{"compound": "wurtzite AlN(0001) film sandwiched between two Pt(111) electrodes under short-circuit boundary conditions", "system": "8 cation planes thick, fcc Pt strained to fit the film, single domain, with 1/3 O added for each outermost cation at its top interface, polarized away from the top interface", "method": "RPBE on r²SCAN+rVV10 geometries", "remark": "not checked against measurements; an electrode reconstructed; an interface reacted; an electrode reconstructed in the reference capacitor; includes any change in the interface's reconstruction", "uncorrected oxygen incorporation energy at the stoichiometric interface with respect to O₂ at 0 K [eV per O added]": -2.31}